Computed values

formula  case  functional  remark  ΔE$_{TS}$ vs. neutral site + NH$_3$(g) [eV]
missing O atom near the interface of a SiO$_2$ film on Si(001)  0.0 Å into the Si from interface 1, total charge 0, reaction: Si-Si + NH3 → Si-NH2 + H-Si  r2SCAN+rVV10  one path at one site in one model; the bonds that change differ from those named; may include a change elsewhere in the stack; more than one step, with one saddle converged; not checked against measurements  1.44